Calculated properties

- reaction NH* + O* → OH* + N* on Si-terminated hexagonal MoSi2(10-11): harmonic transition-state theory on RPBE//rev-vdW-DF2 log10 of the forward rate coefficient in s⁻¹ per surface site at 200 °C, for unit coverages of the reactants 3.0, log10 of the forward rate coefficient in s⁻¹ per surface site at 300 °C, for unit coverages of the reactants 4.8, log10 of the forward rate coefficient in s⁻¹ per surface site at 400 °C, for unit coverages of the reactants 6.0, base-10 logarithm of the per-site reverse rate constant in s⁻¹ at 300 °C and unit coverages 12.3